First-principles data

Calculations on a neutral V-on-Mo antisite (site 2 of 3) in Mo3VS5Se3 (space group P3m1) (36-atom cell) with r²SCAN+D3(BJ) yield a density of states N(E) averaged over approximately EF ± 0.4 eV of 0.180 states/eV per atom, a spin polarization ratio near the Fermi energy of -19.05 %, a net μ_spin per cell of 3.011 μB and a maximum site-projected spin moment of 0.978 μB.
Calculations on TiMn12 (space group C2/m) with HSE06 yield a density of states N(E) averaged over approximately EF ± 0.4 eV of 0.772 states/eV per atom.
With GGA-PBEsol, we obtain for Sr3Pd4Sn7 (space group P-1) a density of states N(E) averaged over approximately EF ± 0.4 eV of 0.450 states/eV per atom.
With GGA-PBEsol, we obtain for Sr3CaAu2P2 (space group Cm) (remark: doubtful: it relaxed to a cell whose proportions differ from the given one's by over 8%) a hole effective mass (harmonic mean over directions) of 1.502 mₑ, a G_VRH of 16.30 GPa, an E_Hill of 42.39 GPa, a maximum phonon frequency at Γ (simulation cell) of 263.6 cm⁻¹, a formation energy referenced to the R3m phases of Sr2AuP and Ca2AuP of 6.312 meV atom⁻¹ and a Poisson's ratio (Voigt–Reuss–Hill average) of 0.301.
Calculations on the (010) face of Ag2Cu2TeO6 (space group C2/m) (thickness t = 8.8 Å) with GGA-PBEsol (remark: not the ground state) yield a calculated band-gap energy of 0.0 eV.
With r²SCAN+D3(BJ), we obtain for the (010) face of BaPtBi3 (space group Pmn2_1) (thickness t = 13.1 Å) a workfunction of 3.2 eV.
With r²SCAN, we obtain for the (100) face of CaRuCuSi2 (space group I-4m2) (thickness t = 9.9 Å) a workfunction of 4.0 eV.
With MACE-MPA-0 (machine-learned potential), we obtain for the (110) face of Ge3Si (space group P2_1/m) (film thickness: 10.1 Å, termination: H) a γ (relative to bulk and molecular H2) of 0.320 J m⁻².